First-principles data

Task: estimate the r2SCAN result for Ba3ZrTi2O9 (space group Pmm2, no. 25) (at p = 4 GPa).
Answer: d_max from Zr to its first coordination shell 2.125 angstrom and volume change -2.597 %

Q: What does LDA give for MgTiO3 (magnesium titanate) (space group P4mm, no. 99) (remark: doubtful)?
A: The effective mass of electrons is 0.86 m₀.

Q: What does r2SCAN give for Ga6NP3Sb2 (space group P3m1, no. 156)?
A: The atomic volume is 21.4 Å³ per atom.

Q: What does PW91 give for a sheet of Ba3SnO4 (uniaxial Δa/a0 = +1%, with a the shortest lattice vector) (remark: doubtful)?
A: The E_vac − E_CBM is 2.51 eV.

Q: What does PBE give for InGa3O6 (space group Cm)?
A: The lattice parameter a is 12.55 angstrom, the lattice constant b is 3.164 angstrom, the lattice parameter c is 6.146 angstrom, the density ρ is 5.904 g cm⁻³, the average distance from each atom to its closest neighbor is 1.933 angstrom and the β angle of the conventional unit cell is 104.5 degrees.

Q: What does GFN1-xTB (tight binding) give for Si5C (space group I-4m2, no. 119) (-2% axial strain in the [001] direction)?
A: The atomic volume is 17.7 Å³ per atom.

Q: What does LDA give for AlGaAs2 (space group Pmc21)?
A: The relative energy vs. Pm ordering is 0.916 meV atom⁻¹.

Q: What does r²SCAN+rVV10 give for Sc2Ge2Te5 (space group P-3m1, no. 164)?
A: The atomic volume is 28.5 Å³ per atom.

Task: estimate the PBEsol result for Ag4CuAl5 (space group P-6m2, no. 187) (applied [11-20]–[0001] shear of +2.25%).
Answer: average distance from each atom to its closest neighbor 2.680 angstrom, shortest Ag–X distance (X in the first shell) 2.741 angstrom and d_max from Ag to its first coordination shell 2.898 angstrom

Q: What does PBE give for NbN (niobium nitride) (space group P63mc, no. 186)?
A: The ΔEf is -0.75 eV atom⁻¹.
Measurements on NbN (phase not stated) find a formation enthalpy of -56.2 kcal/mol (298 K).

Task: estimate the SevenNet-l3i5 (machine-learned potential) result for Sc3AlN4 (space group R-3m).
Answer: ΔEf -1.72 eV atom⁻¹

Q: What does r2SCAN give for WMo3STe7 (space group Pm) (remark: doubtful: it includes the strain energy of another functional's geometry)?
A: The ΔEf is -0.28 eV atom⁻¹.

Q: What does PET-OMat-S (machine-learned potential) give for Ti2Fe4SnC (space group P4/mmm, no. 123) (ε_biax = -2.4% in the (100) plane)?
A: The ΔE vs. the undeformed cell is 14.07 meV atom⁻¹ and the half-trace of the in-plane stress tensor (compression negative) is -8.473 GPa.

Task: estimate the PBEsol result for Ba2ZrSnO6 (space group P4/mmm, no. 123) (uniaxial [001] strain of +3%, laterally clamped).
Answer: lowest optical-branch frequency at the BZ center (negative for an imaginary mode) 77.06 cm-1, average ε∞ 4.838, static refractive index n(0) averaged over directions 2.200 and double refraction (ne − no) 0.010

Task: estimate the PET-OMAD-S (machine-learned potential) result for Na2Mg5Sn3 (space group I4/mmm, no. 139).
Answer: atomic volume 25.4 Å³ per atom

Task: estimate the r2SCAN result for VSnSe4 (space group P-3m1, no. 164) (applied [1-100]–[0001] shear of +3.6%).
Answer: D(E) averaged from about 0.2 eV below to about 0.2 eV above EF 0.421 states/eV per atom, spin polarisation of the electronic states near the Fermi level 69.17 % and largest on-site spin moment 1.542 μB

Task: estimate the PBEsol result for CaTiMoO6 (space group P312, no. 149) (uniaxial [0001] strain of +2%, laterally clamped).
Answer: calculated Eg (direct) 2.806 eV

Task: estimate the HSE06@PBE result for CaC2-type barium peroxide (uniaxial [110] strain of +3%, laterally clamped).
Answer: calculated electronic band gap 3.83 eV

Task: estimate the AM05 result for Y3CF5 (space group P-62m, no. 189).
Answer: calculated Eg (direct) 1.240 eV

Q: What does PET-OMat-S (machine-learned potential) give for Ge (germanium) (space group Fm-3m, no. 225)?
A: The G_VRH is 28.17 GPa, the Young's modulus (Voigt–Reuss–Hill average) is 75.01 GPa, the C11 is 98.39 GPa, the C12 is 62.08 GPa and the C44 is 37.81 GPa.
Experimentally, Ge (Fd-3m) has a shear modulus of 55 GPa (polycrystal, 298 K) and a Young's modulus of 128 GPa.

Q: What does PBEsol give for GeCo (space group Pm-3m, no. 221) (collinear AFM, moments changing sign from one (001) plane to the next)?
A: The net magnetic moment μ is 0.00 Bohr magnetons per atom.

Task: estimate the SevenNet-l3i5 (machine-learned potential) result for Ge7Sn (space group P3m1, no. 156) (ε_biax = -3% in the (0001) plane).
Answer: lowest optical-branch frequency at the BZ center (negative for an imaginary mode) 34.95 cm-1

Q: What does SevenNet-l3i5 (machine-learned potential) give for Pb2SSe (space group R-3m)?
A: The atomic volume is 28.6 Å³ per atom.

Task: estimate the SevenNet-l3i5 (machine-learned potential) result for SrZrCu4Si4 (space group P4mm, no. 99).
Answer: lowest optical-branch frequency at the BZ center (negative for an imaginary mode) -62.86 cm-1